Calculated properties

Formula  Space group  System  Theory  Remark  Result
amorphous HfO2 surface with an OH density of 6.7 nm⁻²  -  reaction imidazole → N2C3H3* + H* (by N-H scission), surface cell area 1.19 nm²  r2SCAN+rVV10  not checked against measurements; one patch of a glass that a learned potential made  reaction energy from the separated reactants to the adsorbed products -0.95 eV
the gas-phase dissociation Mo(NtBu)F → MoF + NtBu  -  -  PBE0-D3(BJ)//ωB97X-D3(BJ)  not checked against measurements  BDE at 0 K 4.67 eV
adsorbate-free anatase TiO2(101)  -  ordered monolayer of the phosphonic acid C18H39O3P (R-PO(OH)2 → RPO3H* + H*, R = octadecyl, H* on a surface anion), 2-molecule cell, 5.17 molecules/nm²  BEEF-vdW on rev-vdW-DF2 geometries  this kind of calculation missed its lab check; such changes were mostly too negative; protons moved, so the layer isn't quite the equation's product  ΔΦ (vacuum level shift, no band bending) -1.40 eV
gaseous ZrCpF3  -  name: (cyclopentadienyl)trifluorozirconium  ωB97X-D3(BJ)  -  net atomic charge of zirconium in the Hirshfeld scheme 0.80 e; Cp ligand charge (Hirshfeld) 0.06 e; charge on each fluorine atom by Hirshfeld partitioning -0.28 e
C  Fd-3m  Br on C's site, charge +1, no free-carrier scattering, 1e20 defects/cm³  HSE06 (partly with r2SCAN force constants) + T-matrix and Boltzmann transport  the same calculation in r2SCAN missed its lab check on dopants that give free carriers; from a small supercell, whose images affect the defect strongly; the force constants are rough  κL at 200 K 712 W/m·K; κL at 400 K 404 W/m·K; κL at 600 K 375 W/m·K
gaseous AsMe2Ph⁺  -  doublet, cation of: dimethyl(phenyl)arsine  ωB97X-D3(BJ)  -  net atomic charge of arsenic in the Hirshfeld scheme 0.49 e; net charge on each methyl ligand from Hirshfeld population analysis 0.13 e; Hirshfeld charge on the phenyl ligand 0.24 e; Hirshfeld spin population ρ_spin(As) 0.62; Hirshfeld spin on each CH₃ ligand 0.09; Hirshfeld spin population on the phenyl ligand 0.21
amorphous oxide with a metal composition of In:Ga:Zn = 10:1:1  -  O atom (of a hydroxyl; neighbours In at 2.23 Å (which has 6 O), In at 2.35 Å (6 O), In at 2.41 Å (6 O); H at 0.971 Å; 0.97 Å from the defect) at interstitial H (charge +1; as a hydroxyl; nearest metals In at 2.5 Å, In at 2.6 Å, In at 2.6 Å, In at 2.9 Å and In at 3.1 Å), broadening = 1 eV, energy calibrated to expt. ZnO peak  LAK with a full core hole on r2SCAN geometries  such values missed their lab check; a learned potential made the glass  oxygen K-edge XAS onset (0.25 Mb cross-section threshold) 533.24 eV; intensity-weighted mean energy of the O K-edge absorption (528–548 eV) 538.89 eV; energy position of peak 1 of 2 in the O K-edge X-ray absorption near-edge structure 535.5 eV; energy of the 2nd of 2 peaks in the O K-edge XANES 539.0 eV
(Li, Nb)-codoped w-GaN with Li on 16.7% and Nb on 16.7% of cation sites  -  zero pressure, one Ga32Li8Nb8N48 SQS, single-domain state  r2SCAN+rVV10  the gap is narrow, which makes responses unsure  clamped-ion piezoelectric coefficient e33 -0.79 C/m2; e33^int 1.93 C/m2; clamped-ion component C33 of the elastic tensor 386 GPa
Si(110)-Cl surface  -  reaction P(SiH3)3(g) + Cl* → P(SiH3)2* + SiH3Cl(g) (exchange with a surface group; the two bonds swap partners) at a surface Si atom, 1.25 nm² supercell  rev-vdW-DF2//r2SCAN+rVV10  not checked against measurements; includes the strain of a crowded layer  adsorption energy before reaction, E(adsorbed) − E(separated) -0.40 eV; E(separated products) − E(separated reactants) 0.41 eV; product-complex energy relative to the separated reactants (products adsorbed, not yet desorbed) 0.21 eV; E_des of the gaseous product 0.20 eV
low-density a-InGaZnO4 (ρ = 5.24 g/cm³)  -  O atom (of a hydroxyl; neighbours Zn at 2.04 Å (which has 4 O), Zn at 2.18 Å (5 O), In at 2.24 Å (5 O); H at 0.968 Å; 0.97 Å from the defect) at interstitial H (charge -1; as a hydroxyl; nearest metals Zn at 2.5 Å, In at 2.7 Å, Zn at 2.7 Å, Ga at 3.0 Å and Zn at 3.2 Å)  HSE06 ΔSCF on r2SCAN geometries  a learned potential made the glass; metals trap two of the electrons, and in HSE06 such forms are almost never as stable as charge +1; includes a lasting rearrangement of the glass; without the cell's charged background, about 0.2 eV higher per unit of positive charge  O 1s core-level binding energy shift relative to the O average in the defect-free film 1.27 eV
gaseous Sn(NEtMe)3  -  name: tris(ethylmethylamido)tin  PBE0-D3(BJ)//ωB97X-D3(BJ)  not checked against measurements; the ion is at best metastable  ionization energy (adiabatic) 6.09 eV
amorphous oxide with a metal composition of In:Ga:Zn = 3:2:1  -  O atom (bonded to 2 In and 2 Zn; 3.39 Å from the defect) at an O vacancy holding one H (charge -1; as H on metal; the missing O was bonded to 2 In, 1 Ga and 1 Zn; nearest metals Ga at 2.1 Å, In at 2.1 Å, Zn at 2.4 Å, In at 2.5 Å and In at 3.6 Å)  r2SCAN  not checked against measurements; a learned potential made the glass; metals trap two of the electrons, and in HSE06 such forms are almost never as stable as charge +1; includes a lasting rearrangement of the glass; without the cell's charged background, about 0.2 eV higher per unit of positive charge; with the core hole its sign may differ  O 1s XPS binding energy shift (initial-state approximation) referenced to the mean of all O sites in the defect-free film -0.03 eV; initial-state ΔBE(O 1s) vs. the same atom without the defect -0.39 eV
amorphous In-Zn oxide (In:Zn = 1:3)  -  O atom (bonded to 1 In and 3 Zn; 2.93 Å from the defect) at interstitial H (charge -1; as H on metal; nearest metals Zn at 1.6 Å, Zn at 1.7 Å, Zn at 2.6 Å, Zn at 2.6 Å and Zn at 2.8 Å)  HSE06 on r2SCAN geometries  such values missed their lab check; a learned potential made the glass; usually not the lowest form at this charge; includes a lasting rearrangement of the glass  nuclear quadrupole coupling constant C_Q of ¹⁷O -1.80 MHz
Ni at the Cu(111)/Ru(0001) coincidence interface  -  solute coverage 1 atom per 0.72 nm², 13:12 coincidence cell, 16.1° rotation, Ru strained -2.7% and -2.7%  PBEsol  not checked against measurements; an idealized interface, with no sites tried inside the Ru  min E_seg vs. substitutional solute in bulk Cu (E_seg < 0: segregation favored) -0.05 eV
NH3(a) + Cl(a) → NH2(a) + HCl(a) on Al3Ta(110) (Al-terminated)  -  -  harmonic transition-state theory on r2SCAN+rVV10//rev-vdW-DF2  the same calculation in rev-vdW-DF2 missed its lab check on barriers  300 °C reverse rate constant per site at unit coverages, log10(k/s⁻¹) 8.8
SiCl3CH3 adsorbed on Si-terminated TiSi(210) (axes b < c < a)  -  -  optB88-vdW//rev-vdW-DF2  the same calculation in rev-vdW-DF2 missed its lab check on binding energies  ΔG_ads (harmonic approximation, 200 °C, 10 Pa) 0.51 eV; ΔG_ads (harmonic approximation, 300 °C, 10 Pa) 0.75 eV; ΔG_ads (harmonic approximation, 400 °C, 10 Pa) 0.99 eV
the reaction SiI2OC(CH3)(CHC(CH3)(O))* → acac* + SiI2* on Ni/Si-terminated NiSi(111)  -  acac: acetylacetonate  harmonic transition-state theory on r2SCAN+rVV10//rev-vdW-DF2  the same calculation in rev-vdW-DF2 missed its lab check on barriers  decadic logarithm of the forward rate coefficient in s⁻¹ at 200 °C 3.8; decadic logarithm of the forward rate coefficient in s⁻¹ at 300 °C 5.6; decadic logarithm of the forward rate coefficient in s⁻¹ at 400 °C 6.8
reaction Ru(dmbd)(CO)3(g) + 6 Al(C2H5)3(g) → RuAl6(s) + dmbd(g) + 9 C2H4(g) + 9 C2H6(g) + 3 CO(g)  -  dmbd: 2,3-dimethylbutadiene  CCSD(T) with measured sublimation enthalpies and rev-vdW-DF2's formation energy of the solid  -  enthalpy of reaction at 298 K 0.43 eV
bare Pt(111)  -  one impact of a neutral 6.8 eV Xe atom, incident at 30° from the normal, on a line that passes 1.73 Å from Pt at the top and 1.21 Å from Pt at the top, slab at 0 K, depths below the host's highest atom, negative above it  r2SCAN molecular dynamics  one trajectory, not a mean  kinetic energy of the target slab 119.4 fs into the simulation 1.66 eV; kinetic energy of the target slab 161.4 fs into the simulation 1.85 eV; kinetic energy of the target slab 197.4 fs into the simulation 1.81 eV; kinetic energy of the target slab 233.4 fs into the simulation 1.17 eV; kinetic energy of the target slab 305.4 fs into the simulation 1.59 eV; kinetic energy of the target slab 341.4 fs into the simulation 2.12 eV
cubic ScAl3  Pm-3m, #221  Nb substituting for Al (NbAl), Δμi ≤ 0 and vacancy E_f ≥ 0 as the only bounds on the rich limits, no limits from other compounds  r2SCAN  not checked against measurements  Nb impurity formation energy in the Al-rich limit, referenced to bulk Nb 0.98 eV; Nb impurity formation energy in the Sc-rich limit, referenced to bulk Nb 0.32 eV
the reactant complex of the gas-phase reaction HfCpCl3 + Si(NH2)4 → Hf(NH2)CpCl2 + SiCl(NH2)3  -  singlet; second reactant: a molecular model of an amino group; surface modeled: silicon nitride  ωB97X-D3(BJ)  -  r_Si–Cl (bond formed during the reaction) 3.34 Å; Si-Cl Mayer bond order (bond formed by the reaction) 0.05
the gas-phase reaction Ru(C2H5)Cp(CO)2 + HOSiH2OSiH2OH → Ru(OSiH2OSiH2OH)Cp(CO)2 + C2H6  -  second reactant: a molecular model of a pair of neighbouring silanols; surface modeled: silica  transition-state theory with Eckart tunneling on ωB97M-V//ωB97X-D3(BJ)  not checked against measurements; a proton relay through the neighboring OH wasn't searched, and can be far lower; a lower saddle may exist  base-10 logarithm of the limiting high-pressure rate constant k∞ in cm³ molecule⁻¹ s⁻¹ at 100 °C -34.6; base-10 logarithm of the limiting high-pressure rate constant k∞ in cm³ molecule⁻¹ s⁻¹ at 200 °C -30.9; base-10 logarithm of the limiting high-pressure rate constant k∞ in cm³ molecule⁻¹ s⁻¹ at 300 °C -28.4; base-10 logarithm of the limiting high-pressure rate constant k∞ in cm³ molecule⁻¹ s⁻¹ at 400 °C -26.7
rock-salt Al0.67Sc0.33N doped with 16.7 at.% Lu (cation basis)  -  σ = 0, single SQS configuration, Al24Sc16Lu8N48  r2SCAN+rVV10  -  effective number of nearest neighbors of N 5.6; mean bond length of nitrogen atoms 2.149 Å
Cl-loss channel forming WCl4(OH)⁻ in DEA to gaseous WCl5(OH)  -  -  PBE0-D3(BJ)//ωB97X-D3(BJ)  not checked against measurements  thermochemical threshold Eth(0 K) -0.88 eV